Computed values

formula  space group  system  functional  remark  result
MoFe2Ni5  I4/mmm  -  PET-OMat-S (machine-learned potential)  -  c44 125.8 GPa; Poisson's ratio from the Hill-averaged bulk and shear moduli 0.306; aggregate compressional wave velocity VP 5.765 km s⁻¹; S-wave velocity of the polycrystalline material 3.049 km s⁻¹; Debye temperature from elastic wave velocities 448.8 K
Pu  P2₁/m  -  vdW-DF-cx  doubtful  magnetization M 0.14 μ_B/atom
Mg2AlTaO6  R3  on the lattice of Mg2ScTaO6  DFT (r2SCAN)  -  c33 241.8 GPa; c44 51.82 GPa; Poisson's ratio from the Hill-averaged bulk and shear moduli 0.268; aggregate compressional wave velocity VP 6.237 km s⁻¹; S-wave velocity of the polycrystalline material 3.511 km s⁻¹; Debye temperature from elastic wave velocities 523.2 K
Fe₃MoTe₄  P-43m  -  MACE-MPA-0 (machine-learned potential)  -  formation energy per atom 0.09 eV per atom
wurtzite ZnS  P63mc  started as wurtzite  PET-OMat-S (machine-learned potential)  -  relative energy E_rel (reference: P3m1 structure) 2.12 meV per atom
WSi₂  Pnma  -1.6% biaxial strain in the (001) plane  PET-OMat-S (machine-learned potential)  -  strain energy per atom 9.844 meV per atom; mean in-plane stress σ∥ (positive = tensile) -7.031 GPa
RhMn₂Se₄  C2/m  spins parallel  hybrid DFT (HSE06)  -  magnetization M 1.21 μ_B/atom
ordered Ga₂CS₀.₅Se₀.₅  I-4  -  hybrid DFT (HSE06)  -  electron band mass 0.31 m₀